{"formula": "Ge1 O6 Te1 Zn1", "sg": "P312", "xc": "DFT (r2SCAN)", "formation enthalpy [eV/atom]": -1.43}